## monoclinic HfO2, silicon incorporated on the hafnium sublattice paired with an interstitial copper atom, defect charge 0, electron spin 1/2, point symmetry ~C1
DD-PBE0 on HSE06 geometries results
sum of Cu atomic spin populations: 0.38 electrons
sum of Hf atomic spin populations: 0.03 electrons
sum of O atomic spin populations: 0.30 electrons
sum of Si atomic spin populations: 0.29 electrons

## monoclinic ZrO2, magnesium incorporated on the zirconium sublattice, total spin moment of 1 μB in the +1 charge state and 0 μB in the 0 charge state
HISS results
remark: the same atoms are lower as another defect; the carrier changes its orbital on the way; such barriers missed their lab check, and real ones can be far lower
classical barrier for electron capture at charge state +1 (configuration-coordinate diagram): 1.74 eV
Marcus electron-capture barrier, q = +1: 1.84 eV

## amorphous In-Zn oxide (In:Zn = 5:1), O atom (bonded to 4 In; 3.08 Å from the defect) at interstitial H (charge -1; as a hydroxyl; nearest metals Zn at 2.5 Å, In at 2.6 Å, In at 2.9 Å, In at 2.9 Å and In at 3.0 Å)
DFT (r2SCAN) results
remark: such values missed their lab check; a learned potential made the glass; it may ionize in a larger cell; metals trap two of the electrons, and in HSE06 such forms are almost never as stable as charge +1
C_Q(¹⁷O): 1.74 MHz
electric-field-gradient (EFG) asymmetry η: 0.47

## O interstitial near the SiO2/Si(001) interface (model 3), depth 0.1 Å into Si measured from interface 1, 2 Si neighbours bonded at charge 0, 2 Si at charge -2, Fermi energy at the Si VBM, O2-molecule reference
DFT (r2SCAN) results
remark: one site in one model; not checked against measurements
E_form(q = 0): -4.06 eV

## H interstitial in amorphous In-Si-Zn-O (In:Si:Zn = 3:1:2), +1 charge state, OH with O bonded to Si (1.69 Å) and In×2 (2.54/2.61 Å), d(H···O) = 1.77 Å to the next O
DFT (r2SCAN) results
remark: a learned potential made the glass; this method's wavenumbers just missed their lab check
harmonic O–H stretch wavenumber: 3180 cm-1
d(O–H): 0.993 Å
net atomic charge of H from Bader analysis: 0.64 e

## CH3CHCH2 on Al/Cu-terminated η2-CuAl(001) (axis setting b < c < a)
r2SCAN+rVV10//rev-vdW-DF2 results
remark: the same calculation in rev-vdW-DF2 missed its lab check
adsorbate binding energy (negative = attractive): -1.25 eV
ΔE_form (ref. CH4(g) and H2(g)): 1.92 eV

## Ti5Si3 (space group P6_3/mcm), interstitial argon atom, Ar partial pressure 1 bar, compound phases not considered
DFT (r2SCAN) results
remark: not checked against measurements
log₁₀ solubility of Ar (Ar/host atomic ratio) at 100 °C: -73.5
log₁₀ solubility of Ar (Ar/host atomic ratio) at 400 °C: -44.1
log₁₀ solubility of Ar (Ar/host atomic ratio) at 800 °C: -30.4

## one V atom on free-standing monolayer GaS with one S vacancy in the upper face, where it lands from above, in a periodic sheet of 63 atoms
HSE06+rVV10 on r2SCAN+rVV10 geometries results
E_HOMO − E_vac (atom side): -5.35 eV
ε_LUMO relative to E_vac on the atom's side: -3.79 eV

## hexagonal La2O3 (space group P-3m1), Ge on La's site next to Ge on La's site, charge -1, spin 1/2, about C1 symmetry, nucleus: La with 7 O at 2.33 to 2.88 Å, 3.81 Å from the atom with the most spin
PBEsol on HSE06 geometries results
remark: this charge is never the stable one; the isotropic part lacks core polarization
isotropic HFCC for lanthanum-139: 54.0 MHz
b(¹³⁹La) (A∥ = a_iso + 2b): 3.35 MHz

## TiO2 (anatase, 16 f.u.) with Lu on 1 of the Ti sites and 1 H in interstitial positions, lowest-energy arrangement found, σ = 0, space group Pm, anatase reference axes with a ≤ b, monodomain at 0 K, constant strain
DFT (PBEsol) results
remark: the same calculation in r2SCAN+rVV10 missed its lab check; seems to include a switch that may be irreversible
effective k value along a over ±1 MV/cm: 81.0
a-axis polarisation induced by a field of 1 MV/cm in the less polarisable sense: 5.14 μC/cm2
a-axis stored energy density U at 1 MV/cm for the stiffer polarity: 2.53 J/cm³
induced polarization P_ind (1 MV/cm, E ∥ a, softer sense): 9.02 μC/cm2
ESD at 1 MV/cm along a (softer bias polarity): 3.49 J/cm³

## F transfer to the surface (MoF6* → MoF5* + F*) on the Si-terminated Mo3Si(110) slab with a preadsorbed H layer of 14.8 atoms nm⁻², in-plane cell area 1.35 nm²
harmonic transition-state theory on optB88-vdW//rev-vdW-DF2 results
remark: the same calculation in rev-vdW-DF2 missed its lab check on clean surfaces' barriers; any barrier to entering the layer is left out; may be too fast, as any rise to the separated fragments isn't counted
log10 γ (reaction probability per gas-phase collision with the surface, no blocking by the layer, 300 °C): 0.0

## organosilicate glass (SiCOH) with one methyl group to three Si (modelled as Si30C10O55H30), reaction Si-CH3 + HBr → Si-Br + CH4 of one molecule with one Si-CH3 bond, at one 1.83 Å bond picked as typical, with the attacked Si bonded to 3 O and 1 C, and the leaving C to 3 H and 1 Si at angles of 109°, 111° and 112° to the bond
r2SCAN+rVV10 results
remark: this method missed its lab check on reaction energies; the glass is a bond-switching model
E_products − E_reactants (free molecule and empty glass as reactants, byproduct removed to the gas phase): -0.91 eV

## clean (110) facet of InAs, etch step *InCl + HCl(g) → *InCl-Cl + H (on 1 As), where Cl is shared with In (HCl splitting its H-Cl bond; once the site has reacted with 1 HCl), simulation cell of 1.57 nm²
HSE06-D3(BJ)//r2SCAN+rVV10 results
remark: its k-points omit Γ, so the gap may be too wide
calculated initial thin-slab band gap including surface states: 2.03 eV
energy of the highest occupied state of the initial slab, referenced to vacuum: -5.83 eV
lowest unoccupied level of the slab relative to the vacuum level before reaction: -3.79 eV
calculated thin-slab band gap including surface states with the products adsorbed: 1.94 eV

## the fourth transition state in the aqueous cleavage of the Si-N bond of Si(NHSiH3)3-NH2 (a cluster model of silicon nitride) by NH2O⁻, 3 further explicit waters, etchant at 1 mol/L, associative path; at this point: Si-N breaks
ωB97M-V/SMD//B3LYP-D4 results
Si–N(leaving group) Wiberg bond index: 0.15

## O_i near the a-Al2O3/a-In3GaZn2O8 interface, 6.2 Å inside amorphous In3GaZn2O8 from interface 2, 1×In + 2×O bonding in charge state +2, 2×In + 1×Zn in charge state -2
hybrid DFT (HSE06) results
remark: one site in one model; not converged with the cell's size; this method missed its lab check
effective U for charge state +1: -0.07 eV

## AlRh (space group Pm-3m), tungsten diffusion via vacancies, on the Rh sublattice, in a pair with one Rh vacancy
PBEsol on r2SCAN geometries results
remark: not checked against measurements
vacancy–solute binding energy, positive for attraction: -0.02 eV

## intermediate species in V–O bond rupture via F⁻ attack on VO(OH)2-OVO(OH)2 (a molecular model of V2O5) in aqueous medium, 3 further explicit waters, etchant at 1 mol/L, a path on which the metal first binds the new group; at this point: with the bond whole and a new group other than water on the metal
B3LYP-D4/C-PCM results
d(V–O) for the bond to the leaving group: 1.806 Å
vanadium–fluorine distance in the new bond: 1.814 Å
angle θ between the newly formed bond and the bond to the leaving group (LG): 109 °

## S diffusion along the Σ5 (310)[001] symmetric tilt grain boundary in fcc Au
DFT (PBEsol) results
remark: the same calculation in r2SCAN missed its lab check
energy of S in the substitutional position above its ground-state configuration there: 0.00 eV
E(S_Au + V_Au pair) − E(most stable S state there): 0.17 eV
ΔE_int for S (interstitial or interstitialcy, relative to the most stable S state there): 0.66 eV

## aqueous cleavage of the Si-N bond of Si(OPO(OH)2)(OH)2-NHSiH3 (a cluster model of nitride in phosphoric acid) by HF2⁻ with NH4⁺, associative mechanism, 3 additional explicit waters, preformed etchant complex at 1 mol/L
PBE0-D3(BJ)/SMD//B3LYP-D4 results
remark: this method missed its lab check
reactant-complex free energy at 25 °C, referenced to the free reactants: -11.5 kJ/mol
first transition-state free energy with respect to infinitely separated reactants (silicon–fluorine bond formation and hydrogen transfer, 25 °C): 10.4 kJ/mol
Gibbs energy of the addition intermediate at 25 °C measured from the isolated reactants: -43.5 kJ/mol
Gibbs free energy of TS2 (Si–N bond cleavage) relative to the separated reactants at 25 °C: -28.8 kJ/mol
relative free energy of the product complex (PC) at 25 °C, with the sum of the isolated reactants set to zero: -83.9 kJ/mol

## aqueous cleavage of the Si-O bond of Si(C(CH3)3)(CH3)2-OSiH3 (a cluster model of a silylated oxide or low-k film) by HF2⁻, 1 M etchant, +3 explicit H2O, direct reaction, no adduct formed
r2SCAN-D4/SMD//B3LYP-D4 results
remark: this method missed its lab check
reactant-complex free energy at 25 °C, referenced to the free reactants: 24.5 kJ/mol
Gibbs free energy of the transition state (Si–F formation, Si–O cleavage and H transfer) relative to the separated reactants at 25 °C: 101.5 kJ/mol
relative free energy of the product complex (PC) at 25 °C, with the sum of the isolated reactants set to zero: 22.9 kJ/mol

## amorphous multicomponent oxide with In, Ga and Zn cations in a mole ratio of 1:2:1, O atom (bonded to 1 In and 2 Ga; 2.12 Å from the defect) at interstitial H (charge +1; as a hydroxyl; nearest metals Ga at 2.4 Å, Zn at 2.6 Å, Ga at 2.7 Å, Ga at 3.3 Å and In at 3.4 Å)
HSE06 on r2SCAN geometries results
remark: such values missed their lab check; a learned potential made the glass; the sign means little, as η is near 1
C_Q(¹⁷O): -4.10 MHz

## SiC (space group F-43m), under uniaxial strain perpendicular to (110), in-plane lattice parameters fixed
RPBE results
remark: not checked against measurements
σ_ideal (uniaxial strain, first true-stress peak): 51.2 GPa
ε_eng at peak tensile stress: 24 %

## amorphous multicomponent oxide with In, Ga and Zn cations in a mole ratio of 3:1:1, O atom (bonded to 4 In; 3.87 Å from the defect) at an O vacancy (charge +2; the missing O was bonded to 1 In and 2 Ga; nearest metals Ga at 2.1 Å, Ga at 2.2 Å, In at 2.8 Å, In at 3.4 Å and In at 3.5 Å)
LAK on r2SCAN geometries results
remark: such values missed their lab check; a learned potential made the glass
C_Q(¹⁷O): 1.80 MHz

## HCOOH* + O* → HCOO* + OH* on Ru(0001) (9.8 O/nm² precoverage), in-plane cell area 1.02 nm²
harmonic transition-state theory on optB88-vdW//rev-vdW-DF2 results
remark: the same calculation in rev-vdW-DF2 missed its lab check on clean surfaces' barriers; the saddle is mainly another motion than the bond's breaking; may be too fast, as any rise to the separated fragments isn't counted
log10 of the reverse rate constant in s⁻¹ at 300 °C, per site at unit coverages: 5.3